Simulation summary

r2SCAN+rVV10 gives the reaction O-HfI3* + H2O + H2O → O-HfI2(OH)* + HI + H2O (co-reactant's ligand exchange; following O-H* + HfI4 → O-HfI3* + HI; the grafted Hf is bonded to one O and one OH of the surface) on SiO2(101) surface (α-cristobalite) bearing 4.9 OH/nm² as single silanols (1.63 nm² cell) a zero-point correction to the co-adsorption energy of both molecules before reaction of 0.24 eV and a change in zero-point energy from the separated reactants to the separated products of -0.08 eV.